- Ge3N4(100) (P-43m): DFT (r2SCAN) γ_surf 1.47 J m⁻²
- (O2)6Al12(F2)F46 (P-1): r²SCAN+rVV10 ρ 2.80 g/cm^3, formation energy with respect to competing phases 15 meV per atom, E_coh per atom 4.32 eV/atom
- Ba2CuTiN3 (P4/nmm): DFT (r2SCAN) V/N 17.6 Å³ per atom
- Ni3CuGaGe3 (Pm): r²SCAN+rVV10 bulk elastic modulus 139 GPa
- MnFeF6 (P-1): r²SCAN+U formation energy per atom -2.68 eV/atom
- Li2Mn2(SO4)3 (Pbcn): r²SCAN+U shear modulus G 27 GPa, elastic modulus 72 GPa
- ScTi2N2(103) (Immm): DFT (r2SCAN) vacuum work function 3.05 eV
- NiIn3O6 (P21/c): r²SCAN+U calculated E_g 1.29 eV